Computed values

[DFT-HSE06] Ba₂AgZn₃Sb₄ (space group C222), Ge replacing Sb (site 1 of 3), 1 in 12 (remark: doubtful): average DOS within approximately ±0.4 eV of the Fermi level = 0.177 states/eV per atom
[SCAN] ullmannite-type IrBiTe, neutral Ir vacancy defect, 48-atom cell, from the pure elements (remark: doubtful: it includes the strain energy of another functional's geometry): formation energy E_f = 2.23 eV
[DFT (LDA)] Ni₃Cu₂Ga (112̄0) (space group P3̄m1), 7.9 Å film: average DOS within approximately ±0.2 eV of the Fermi level = 0.505 states/eV per atom
[DFT-PBEsol] FeZn₆ (space group Fm3̄m), Mn replacing Fe, 1 in 4: ΔE_sub = 0.05 eV
[DFT-r2SCAN] Li₂BaAs₂ (100) (space group I4/mmm), 6.7 Å film: VBM depth below vacuum = 2.77 eV
[DFT (LDA)] NbO2I (space group Pnma), sheet, 2 layers: cleavage energy E_cl = 0.24 J/m²
[vdW-DF2] ScCuSnS₃ (space group P2₁/m), Cd replacing Cu, 1 in 6 (remark: doubtful: it includes the strain energy of another functional's geometry): ΔE_sub = 1.32 eV
[DFT-HSE06] TaCo₃ (0001) (space group P6₃/mmc), 6.2 Å film: theoretical VBM–CBM gap = 0.00 eV